DFT results

Calculations on aqueous complex formation ([Zn(H<sub>2</sub>O)<sub>6</sub>]^2+ + C<sub>2</sub>H<sub>8</sub>N<sub>2</sub> = [Zn(C<sub>2</sub>H<sub>8</sub>N<sub>2</sub>)(H<sub>2</sub>O)<sub>4</sub>]^2+ + 2 H<sub>2</sub>O) (ligand, in any protonation state: ethylenediamine) with ωB97M-V/SMD//B3LYP-D4 with no outer waters (remark: this method missed its lab check; the method's mean absolute error on like measurements is 8.1 log units) yield a log stability constant (log₁₀ K) at 25 °C of 11.3 and a Δ<sub>r</sub>G° at 25 °C of -64.6 kJ mol⁻¹.
With LC-ωPBE-D3(BJ)/SMD//B3LYP-D4 with no outer waters, we obtain for Ag(H<sub>2</sub>O)<sub>5</sub>+ + C<sub>2</sub>H<sub>7</sub>NO = Ag(C<sub>2</sub>H<sub>7</sub>NO)(H<sub>2</sub>O)+ + 4 H<sub>2</sub>O (in water) (ligand, in any protonation state: ethanolamine) (remark: the same calculation in ωB97M-V/SMD missed its lab check; the method's mean absolute error on like measurements is 8.8 log units; a structure keeps a stray imaginary mode) a log stability constant (log₁₀ K) at 25 °C of 10.1.